First-principles data

r2SCAN+SOC predicts that Cs5AgCl4 in I4/mmm (+1.6% uniaxial strain along [001], other dimensions held) has a strain energy of 0.949 meV atom⁻¹ and a uniaxial stress σ (positive in tension) of 0.407 GPa.
vdW-DF3-opt1 predicts that tetragonal Mg$_{3}$BN$_{3}$ in P4/mmm, tetragonal (ε_[001] = +2%, uniaxial) has a strain energy of 3.003 meV atom⁻¹ and a uniaxial stress σ (positive in tension) of 4.864 GPa.
r2SCAN predicts that rhombohedral AlInSb$_{2}$ in R3m, rhombohedral (+1.5% (0001) biaxial strain) has a strain energy of 4.723 meV atom⁻¹ and a mean in-plane stress (negative in compression) of 1.522 GPa.
GFN1-xTB (tight binding) gives Si4GeSn3 in P2 (+2.4% uniaxial strain along [001], other dimensions held) a strain energy of 4.599 meV atom⁻¹ and a uniaxial stress σ (positive in tension) of 2.456 GPa.
r2SCAN predicts that tetragonal Ga$_{2}$CuLiSe$_{4}$ in I-4, tetragonal (ε_[110] = -0.75%, uniaxial) has a strain energy of 0.261 meV atom⁻¹ and a uniaxial stress σ (positive in tension) of -0.505 GPa.
r2SCAN predicts that rock-salt YN in Fm-3m (+3% uniaxial strain along [001], other dimensions held) has a strain energy of 12.26 meV atom⁻¹ and a uniaxial stress σ (positive in tension) of 8.381 GPa.
PET-OMat-S (machine-learned potential) predicts that monoclinic Zn$_{2}$Mg$_{4}$S$_{4}$TeSe in Cm, monoclinic (applied [001]–[010] shear of +1.5%) has a strain energy of 0.291 meV atom⁻¹ and a shearing stress of 0.256 GPa.
r2SCAN gives orthorhombic Ga$_{6}$InAs$_{5}$Sb$_{2}$ in Imm2, orthorhombic (+2% (001) biaxial strain) a strain energy of 6.308 meV atom⁻¹ and a mean in-plane stress (negative in compression) of 1.946 GPa.
r2SCAN+D3(BJ) gives chalcopyrite CuBSe$_{2}$ (+1.5% biaxial strain in (001), no Poisson relaxation) a strain energy of 5.111 meV atom⁻¹ and a mean in-plane stress (negative in compression) of 3.166 GPa.
LDA gives Au2In2BiSb in P-4m2 (+3% biaxial strain in the (001) plane) (remark: doubtful) a strain energy of 14.04 meV atom⁻¹.
GAM predicts that rhombohedral Ga$_{3}$InP$_{3}$Sb in R3m, rhombohedral (+1% (0001) biaxial strain) has a strain energy of 1.842 meV atom⁻¹ and a mean in-plane stress (negative in compression) of 1.308 GPa.
GFN1-xTB (tight binding) gives cubic AlB$_{3}$N$_{4}$ in P-43m, cubic (ε_[111] = +3%, uniaxial) a strain energy of 9.836 meV atom⁻¹ and a uniaxial stress σ (positive in tension) of 14.20 GPa.